Formula  System  Functional  Remark  Result
reaction of adsorbed TiHCl3 with adsorbed H to give adsorbed TiCl3 and adsorbed H2 on Al-terminated γ-TiAl(110)  -  harmonic transition-state theory on RPBE//rev-vdW-DF2  the saddle is only one stage's, and another may be higher; DFT didn't follow the whole path  log10 of the forward rate constant in site⁻¹ s⁻¹ at 200 °C and unit coverages -0.9; log10 of the forward rate constant in site⁻¹ s⁻¹ at 300 °C and unit coverages 1.7; log10 of the forward rate constant in site⁻¹ s⁻¹ at 400 °C and unit coverages 3.4
cyclo[C(C(CH2)(CH3))CHCHC(CH3)CHCH]_ad + O_ad → cyclo[C(C(CH2)2)CHCHC(CH3)CHCH]_ad + OH_ad on the (10-15) surface of Ru  -  harmonic transition-state theory on rev-vdW-DF2  this method missed its lab check on barriers  log10 of the forward rate constant in site⁻¹ s⁻¹ at 200 °C and unit coverages -1.4; log10 of the forward rate constant in site⁻¹ s⁻¹ at 300 °C and unit coverages 1.1; log10 of the forward rate constant in site⁻¹ s⁻¹ at 400 °C and unit coverages 2.9; log10 of the reverse rate constant in s⁻¹ at 300 °C, per site at unit coverages 0.5
IrH(CO)3* fragmentation step giving IrH(CO)2* + CO* on an Ir(111) slab  -  harmonic transition-state theory on rev-vdW-DF2  this method missed its lab check on barriers  log10 of the forward rate coefficient in s⁻¹ at 200 °C 12.6; log10 of the forward rate coefficient in s⁻¹ at 300 °C 12.6; log10 of the forward rate coefficient in s⁻¹ at 400 °C 12.6; log10 of the reverse rate constant in s⁻¹ at 300 °C, per site at unit coverages 8.0
MoO2Br2* → MoO2Br* + Br* on Mo(110) already carrying 10.7 × 10¹⁴ O adatoms/cm²  A = 1.12 nm²  harmonic transition-state theory on RPBE//rev-vdW-DF2  the layer rearranges into a higher form than its reference, and a lower one may exist; it may split as it lands; the layer has a lower arrangement that the search missed; the barrier may be too high, as the path starts above the reactants' lowest state  log10 of the forward rate coefficient in s⁻¹ at 200 °C 5.9; log10 of the forward rate coefficient in s⁻¹ at 300 °C 7.1; log10 of the forward rate coefficient in s⁻¹ at 400 °C 8.0
the reaction MoN(CO)2* → Mo(CO)2* + N* on Mo/N-terminated β-Mo2N(001)  -  harmonic transition-state theory on r2SCAN+rVV10//rev-vdW-DF2  the same calculation in rev-vdW-DF2 missed its lab check on barriers; the barrier may be far too high, as the path may not begin at the reactant's lowest pose  log10 of the forward rate coefficient in s⁻¹ at 200 °C 3.8; log10 of the forward rate coefficient in s⁻¹ at 300 °C 5.4; log10 of the forward rate coefficient in s⁻¹ at 400 °C 6.5
C–H bond cleavage in adsorbed cyclopentadiene to give adsorbed Cp and H on Al/Sc-terminated Al3Sc(111)  -  harmonic transition-state theory on RPBE//rev-vdW-DF2  -  log10 of the forward rate coefficient in s⁻¹ at 200 °C 10.2; log10 of the forward rate coefficient in s⁻¹ at 300 °C 10.7; log10 of the forward rate coefficient in s⁻¹ at 400 °C 11.1; log10 of the reverse rate constant in s⁻¹ at 300 °C, per site at unit coverages 1.7; base-10 logarithm of the reactive sticking coefficient at 300 °C -6.4
the reaction chain-C6* → 2 CCC* on Rh(211)  chain-C6: a chain of bare carbon atoms  harmonic transition-state theory on rev-vdW-DF2  this method missed its lab check on barriers  log10 of the forward rate coefficient in s⁻¹ at 200 °C -0.9; log10 of the forward rate coefficient in s⁻¹ at 300 °C 1.7; log10 of the forward rate coefficient in s⁻¹ at 400 °C 3.4; log10 of the reverse rate constant in s⁻¹ at 300 °C, per site at unit coverages 0.6
C2H2(ads) → 2 CH(ads) on CoSi2(111) with Si termination  -  harmonic transition-state theory on r2SCAN+rVV10//rev-vdW-DF2  the same calculation in rev-vdW-DF2 missed its lab check on barriers; the saddle has no imaginary mode on a rigid slab  log10 of the forward rate coefficient in s⁻¹ at 200 °C -11.5; log10 of the forward rate coefficient in s⁻¹ at 300 °C -7.1; log10 of the forward rate coefficient in s⁻¹ at 400 °C -4.1; log10 of the reverse rate constant in s⁻¹ at 300 °C, per site at unit coverages 7.6; base-10 logarithm of the reactive sticking coefficient at 300 °C -0.4